Calculated properties

## zirconium germanate (ZrGeO4) [No. 65], -1.5% (001) biaxial strain
DD-PBE0 results
calculated lowest direct band-gap energy E_dir: 3.638 eV

## RbCl2 [C2/m], on the lattice of CsCl2
HISS results
calculated lowest direct band-gap energy E_dir: 5.253 eV

## Sc2AsPO6 [No. 160]
r²SCAN+D3(BJ) results
calculated lowest direct band-gap energy E_dir: 4.023 eV

## wurtzite ZnSe [P63mc]
HSE06 results
calculated lowest direct band-gap energy E_dir: 2.473 eV
measured: band gap = 2.8 eV (wurtzite, 0 K, direct)

## MgCd2ZnSe4 [No. 160], same cell size and shape as MgCd2ZnS4
HSE06 results
calculated lowest direct band-gap energy E_dir: 2.229 eV

## Rb2Na2SeTe [No. 99]
RS-DDH results
calculated lowest direct band-gap energy E_dir: 3.513 eV

## W2Mo2S7Se [No. 156]
rVV10 results
calculated lowest direct band-gap energy E_dir: 1.171 eV

## LiNbO3-type zinc metagermanate, shear strain of +3.6% between the [1-100] and [11-20] directions
HSE12s results
calculated lowest direct band-gap energy E_dir: 4.121 eV

## Te2As2S [No. 166], at 4 gigapascals
evGW0@r²SCAN results
calculated lowest direct band-gap energy E_dir: 0.590 eV

## Cs2Cd2SPo2 [C2/m]
HSE06 results
calculated lowest direct band-gap energy E_dir: 1.740 eV

## Hf2SnSe6 [No. 164], +0.5% (0001) biaxial strain
N12-SX results
calculated lowest direct band-gap energy E_dir: 1.835 eV

## Mg2CdZn3Te6 [No. 156]
ωB97X results
calculated lowest direct band-gap energy E_dir: 6.232 eV

## MgLaAgP2 [No. 156], same cell size and shape as MgLaAuP2
WC results
calculated lowest direct band-gap energy E_dir: 1.351 eV

## Sr2Li2HfSe5 [No. 12], -1.5% (001) biaxial strain
LDA results
calculated lowest direct band-gap energy E_dir: 0.891 eV

## Ca2LaTaO6 [No. 148]
LDA results
calculated lowest direct band-gap energy E_dir: 3.935 eV

## Hf4TiS6Se4 [P3m1]
HSEsol results
calculated lowest direct band-gap energy E_dir: 0.966 eV

## zinc oxide (ZnO) [No. 108], -1.5% (110) biaxial strain
DD-r²SCANH results
calculated lowest direct band-gap energy E_dir: 3.316 eV
measured: unstrained ZnO (P63mc): band gap = 3.2 eV (300 K)

## lithium indium oxide (LiInO2) [No. 160]
HSE06 results
calculated lowest direct band-gap energy E_dir: 3.703 eV

## AgTlGeF6 [No. 149], (0001) biaxial strain, ε_∥ = -4.5%, ε_⊥ = 0
HSE06 results
calculated lowest direct band-gap energy E_dir: 4.996 eV

## AgLaO2 [No. 194]
r²SCAN results
calculated lowest direct band-gap energy E_dir: 2.299 eV

## LiHfNO [No. 59]
HSE06 results
calculated lowest direct band-gap energy E_dir: 3.144 eV

## SeTe2 [No. 1]
HSE06+D3 results
calculated lowest direct band-gap energy E_dir: 1.234 eV

## β-tellurium trioxide, -3% (0001) biaxial strain
WC results
calculated lowest direct band-gap energy E_dir: 1.579 eV

## ZnIn4P4Se [No. 160]
HSE06 results
calculated lowest direct band-gap energy E_dir: 1.315 eV
hole effective mass (harmonic mean over directions): 0.229 m0